Calculated properties

At the optB88-vdW//r²SCAN+rVV10 level, the reaction Ru(tmm)(CO)3 → Ru(tmm)(CO)3* (between the inhibitors; Ru(tmm)(CO)3 = tricarbonyl(trimethylenemethane)ruthenium) at a full inhibitor layer of (dimethylamino)trimethylsilane (bound by SiMe3(NMe2) → SiC5H14N* + ½ H2; 2.0 per nm²) on clean molybdenum (110) surface (cell footprint 1.54 nm²) (remark: not checked against measurements; the inhibitors move aside, over an unknown barrier) shows a reaction energy (from the separated reactants to the adsorbed products) of -4.05 eV.